compound	symmetry	functional	result
Rb2U3ZrO12	R-3m, No. 166	hybrid DFT (HSE06)	theoretical band gap Eg 3.75 eV
cesium platinide	P63/mmc, No. 194	r2SCAN + SOC	valence-band spin splitting Δv 0.00 meV; k-linear spin-splitting coefficient of the valence band 0.00 eV Å; conduction-band spin splitting 0.00 meV; k-linear conduction-band spin-splitting coefficient 0.00 eV Å
BaCu2F8	P-1, No. 2	r2SCAN shifted to the HSE06 gap	energy at which direct absorption first reaches 1 per micrometre 3.27 eV; theoretical offset of the absorption onset above the band gap 0.35 eV; energy at which direct absorption first reaches 10 per micrometre 3.97 eV; absorption coefficient at 589 nm from direct transitions 0.00 per μm; limiting efficiency of a 0.5-micrometre-thick solar cell based on the direct absorption spectrum 2.5 %
Os2NBr8	C2/m, No. 12	r2SCAN+rVV10	maximum spin moment within an atomic sphere 0.28 μ_B
Zr2SnSb3	P-4m2	DFT (r2SCAN)	ε′(633 nm) 14; imaginary part of the dielectric constant at a wavelength of 633 nm 22
Ba2PtAu6Zn	C2/m, No. 12	DFT (r2SCAN)	N(EF) 0.39 per eV per atom
magnesium telluride	P4/m, No. 83	r2SCAN+rVV10	shortest Mg–Te bond length 2.76 angstrom
C5H8N2	P21/c	r2SCAN+rVV10	electron DOS effective mass 9.3 m0; effective DOS Nc (T = 300 K) 7.1e+20 per cm³; energy distance from the lowest conduction band to the next 0.00 eV; effective hole mass 5.7 m0; mh* (DOS) 7.3 m0; effective DOS Nv (T = 300 K) 4.9e+20 per cm³